HISS run on Al vacancy near the interface of SiO2 on the polar faces of Al0.25Ga0.75N, 0.6 Å into the Al0.25Ga0.75N from interface 1, the metal face, (0001), of Al0.25Ga0.75N against SiO2, at a site bonded to 3 N + 1 O, Fermi level at the VBM of Al0.25Ga0.75N, against fcc Al (remark: one site in one model; the defect moves or rebonds away from this site; includes a wider rearrangement of the stack; a hybrid's energy for a metal is a doubtful reference; not checked against measurements) finished: formation energy (charge +4) = 1.77 eV
rev-vdW-DF2 run on Al(CH3CH(CH2)CH3)(CH3O) adsorbed on the Al-terminated (110) surface of D0₂₃ ZrAl3 (remark: this method missed its lab check) finished: formation energy (against Al(s), CH4(g), H2O(g) and H2(g)) = 1.11 eV
optB88-vdW//rev-vdW-DF2 run on CCHCHCCHC on the Mo/Si-terminated (110) surface of tetragonal MoSi2 (remark: the same calculation in rev-vdW-DF2 missed its lab check) finished: formation energy (against CH4(g) and H2(g)) = 6.27 eV
HSE06 run on interstitial H near the interface of amorphous La2O3 on amorphous SiO2, 1.6 Å into the amorphous La2O3 from interface 1, bonded to 1 La + 1 O at charge +1, bonded to 3 La at charge -1, Fermi level at the VBM of amorphous La2O3, against H2 molecules (remark: one site in one model; not converged with the cell's size; its depth differs with its charge; not checked against measurements) finished: formation energy (charge -1) = 3.66 eV